Simulation summary

With r2SCAN+rVV10, we obtain for the reaction Zn-O-H* + AlMe3 → Zn-O-AlMe2* + CH4 (next cycle's ligand exchange; following O-H* + ZnMe2 → O-ZnMe* + CH4 and then O-ZnMe* + H2O → O-Zn(OH)* + CH4; the grafted Zn is bonded to one O and one OH of the surface) on α-cristobalite SiO2(101) with 4.9 single silanols per nm² (1.63 nm² cell) a highest occupied level of the slab (before the step, relative to vacuum) of -7.45 eV, a lowest unoccupied level of the slab (before the step, relative to vacuum) of -1.85 eV and a change in the cell's outward dipole (at the transition state, from the surface before the step) of 0.15 e Å.
Calculations on the etch step *ZnF + *O + HF(g) + HF(g) → *ZnF-F + *O-H + HF(g), where F is shared with Zn and Zn (HF splitting its H-F bond over ZnF and O, with a second HF as the proton's relay) on fluorinated wurtzite ZnO(10-10), with 11.9 F per nm² (at a site with one Zn that starts bonded to O at 1.88, O at 1.93, O at 1.99 and F at 2.05 Å, 1.34 nm² cell) with r2SCAN+rVV10 (remark: the surface is metastable, as it has a lower form) yield a highest occupied level of the slab (before the step, relative to vacuum) of -7.96 eV, a lowest unoccupied level of the slab (before the step, relative to vacuum) of -6.21 eV, a highest occupied level of the slab (after the step, with any gaseous product gone, relative to vacuum) of -7.69 eV and a lowest unoccupied level of the slab (after the step, with any gaseous product gone, relative to vacuum) of -6.00 eV.
With r2SCAN+rVV10, we obtain for the reaction ZrCp(NMe2)3 → Zr(C5H5)(NMe2)2* + NMe2* (dissociative adsorption) on clean Si(100) p(2×2) with buckled dimers (simulation cell of area 1.18 nm²) (remark: its k-points omit Γ, so the gap may be too wide) a highest occupied level of the slab (before the step, relative to vacuum) of -5.35 eV and a lowest unoccupied level of the slab (before the step, relative to vacuum) of -4.90 eV.
With r2SCAN+rVV10, we obtain for the etch step (*Ge)(*GeH)(*Si)SiH + F2(g) → (*Ge)(*GeH)SiHF + *SiF (F2 breaking the Si-Si back bond) on Si0.5Ge0.5(100)-(2×1), with one H on each dimer atom (at the Si that starts bonded to H at 1.49, Si at 2.36, Ge at 2.40 and Ge at 2.45 Å, whose 2.36 Å bond breaks, 1.22 nm² cell) (remark: its k-points omit Γ, so the gap may be too wide; one random arrangement of the alloy) a highest occupied level of the slab (before the step, relative to vacuum) of -5.06 eV, a lowest unoccupied level of the slab (before the step, relative to vacuum) of -3.38 eV, a highest occupied level of the slab (after the step, with any gaseous product gone, relative to vacuum) of -5.32 eV and a lowest unoccupied level of the slab (after the step, with any gaseous product gone, relative to vacuum) of -3.57 eV.
With r2SCAN+rVV10, we obtain for the etch step CCl4(g) → CCl3 (on 2 Al) + Cl (on 1 Al), where the CCl3 is held only through its Cl, with no bond from its C to the surface (CCl4 breaking its C-Cl bond) on bare AlN(10-10) slab (in-plane cell area of 0.93 nm²) a highest occupied level of the slab (before the step, relative to vacuum) of -5.84 eV, a lowest unoccupied level of the slab (before the step, relative to vacuum) of -2.73 eV and a change in the cell's outward dipole (at the transition state, from the surface before the step) of 0.37 e Å.
Calculations on the reaction O-H* + PCl3 → O-PCl2* + HCl (first ligand exchange) on monoclinic HfO2(-111) hydroxylated to 2.3 terminal OH/nm² and 2.3 bridging OH/nm² (simulation cell of area 1.31 nm²) with r2SCAN+rVV10 yield a highest occupied level of the slab (before the step, relative to vacuum) of -7.02 eV, a lowest unoccupied level of the slab (before the step, relative to vacuum) of -2.18 eV, a highest occupied level of the slab (after the step, with any gaseous product gone, relative to vacuum) of -6.95 eV and a lowest unoccupied level of the slab (after the step, with any gaseous product gone, relative to vacuum) of -2.48 eV.
Calculations on the clean In0.5Ga0.5As(110) surface after uptake of 8.2 Cl atoms/nm² (cell area 1.46 nm²) with HSE06//r2SCAN+rVV10 (remark: a rebuilt layer, which a real surface needn't reach; r2SCAN+rVV10 missed its lab check on level shifts; the alloy is an ordered stand-in) yield a highest occupied level of the slab (relative to vacuum) of -6.33 eV and a lowest unoccupied level of the slab (relative to vacuum) of -5.02 eV.
With r2SCAN+rVV10, we obtain for a neutral S atom on Si's site in hydrogen-covered Si(001) (2×1 reconstruction, lateral strain −3.0%) (simulation cell of area 2.22 nm²) (remark: a carrier lies partly on the slab's underside; includes a rearrangement of the surface; its k-points omit Γ, so the gap may be too wide) a highest occupied level of the slab (with S in the third atomic layer (under a dimer row), relative to vacuum) of -4.68 eV, a lowest unoccupied level of the slab (with S in the third atomic layer (under a dimer row), relative to vacuum) of -3.95 eV, a highest occupied level of the slab (with S in the ninth atomic layer, relative to vacuum) of -4.02 eV and a lowest unoccupied level of the slab (with S in the ninth atomic layer, relative to vacuum) of -3.76 eV.
Calculations on the reaction O-H* + (O)2Ta(NMe2)3* → (O)3Ta(NMe2)2* + HNMe2 (later ligand exchange; following O-H* + Ta(NMe2)5 → O-Ta(NMe2)4* + HNMe2 and then O-H* + O-Ta(NMe2)4* → (O)2Ta(NMe2)3* + HNMe2; the grafted Ta is bonded to two O and one OH of the surface) on hydroxylated α-Al2O3(0001), with 15.3 bridging OH per nm² (1.37 nm² cell) with r2SCAN+rVV10 yield a highest occupied level of the slab (after the step, with any gaseous product gone, relative to vacuum) of -4.38 eV, a lowest unoccupied level of the slab (after the step, with any gaseous product gone, relative to vacuum) of -1.40 eV and a change in the cell's outward dipole (after the step, with any gaseous product gone, from the surface before the step) of 0.22 e Å.
With r2SCAN+rVV10, we obtain for the etch step (*N)2Si(OH)2 + H2O(g) + H2O(g) → (*N)Si(OH)3 + *NH + H2O(g) (H2O breaking the Si-N back bond, with a second H2O as the proton's relay; once the site has reacted with 1 H2O; the site also has a dative bond to *NH2) on β-Si3N4(0001) with 6.0 NH2 and 6.0 NH per nm² (1.50 nm² cell) a highest occupied level of the slab (before the step, relative to vacuum) of -4.41 eV and a lowest unoccupied level of the slab (before the step, relative to vacuum) of -0.59 eV.
Calculations on the reaction Te(C2H5)2(g) → TeC2H5* + C2H5* (dissociative adsorption; TeC2H5 goes to the Ga atom and C2H5 to the P atom) at two bonded surface atoms (bare Ga and bare P) on clean GaP(110) (1.25 nm² cell) with r2SCAN+rVV10 (remark: its k-points omit Γ, so the gap may be too wide) yield a highest occupied level of the slab (before the step, relative to vacuum) of -5.79 eV and a lowest unoccupied level of the slab (before the step, relative to vacuum) of -3.92 eV.
Calculations on the etch step (*C)2(*CH)CH + HF(g) + HF(g) → (*C)2(*CH)CF + HF(g) + H2(g) (HF replacing H, with a second HF as the proton's relay) on C(100)-(2×1) diamond surface bearing two H per surface dimer, one on each atom (in-plane cell area of 1.01 nm²) with r2SCAN+rVV10 (remark: its k-points omit Γ, so the gap may be too wide) yield a highest occupied level of the slab (before the step, relative to vacuum) of -4.66 eV, a lowest unoccupied level of the slab (before the step, relative to vacuum) of -0.30 eV, a highest occupied level of the slab (after the step, with any gaseous product gone, relative to vacuum) of -4.96 eV and a lowest unoccupied level of the slab (after the step, with any gaseous product gone, relative to vacuum) of -0.58 eV.
With r2SCAN+rVV10, we obtain for the reaction O-H* + SiCl4 → O-SiCl3* + HCl (first ligand exchange) on hydroxylated bixbyite In2O3(111), with 3.4 bridging OH per nm² (1.78 nm² cell) a highest occupied level of the slab (before the step, relative to vacuum) of -5.77 eV, a lowest unoccupied level of the slab (before the step, relative to vacuum) of -4.03 eV, a highest occupied level of the slab (after the step, with any gaseous product gone, relative to vacuum) of -6.14 eV and a lowest unoccupied level of the slab (after the step, with any gaseous product gone, relative to vacuum) of -4.39 eV.
With r2SCAN+rVV10, we obtain for the etch step *AsH + HBr(g) → Br (on 1 Ga) + *AsH-H (HBr splitting its H-Br bond; once the site has reacted with 1 HBr) on bare GaAs(110) slab (in-plane cell area of 1.35 nm²) (remark: its k-points omit Γ, so the gap may be too wide) a highest occupied level of the slab (before the step, relative to vacuum) of -5.76 eV, a lowest unoccupied level of the slab (before the step, relative to vacuum) of -4.07 eV, a highest occupied level of the slab (after the step, with any gaseous product gone, relative to vacuum) of -5.92 eV and a lowest unoccupied level of the slab (after the step, with any gaseous product gone, relative to vacuum) of -4.24 eV.
Calculations on the reaction O-H* + O-TiCl3* → (O)2TiCl2* + HCl (later ligand exchange; following O-H* + TiCl4 → O-TiCl3* + HCl; the grafted Ti is bonded to one O and one OH of the surface) on a-InGaZnO4 at a surface coverage of 6.9 OH/nm² (simulation cell of area 1.16 nm²) with r2SCAN+rVV10 (remark: one patch of a glass that a learned potential made) yield a highest occupied level of the slab (after the step, with any gaseous product gone, relative to vacuum) of -6.51 eV, a lowest unoccupied level of the slab (after the step, with any gaseous product gone, relative to vacuum) of -4.68 eV and a change in the cell's outward dipole (after the step, with any gaseous product gone, from the surface before the step) of 0.04 e Å.
Calculations on a neutral In atom on Si's site in hydrogen-covered Si(001) (2×1 reconstruction, lateral strain −3.0%) (simulation cell of area 2.22 nm²) with r2SCAN+rVV10 (remark: its k-points omit Γ, so the gap may be too wide) yield a highest occupied level of the slab (with In in the top atomic layer, without that site's H, relative to vacuum) of -4.73 eV and a lowest unoccupied level of the slab (with In in the top atomic layer, without that site's H, relative to vacuum) of -3.69 eV.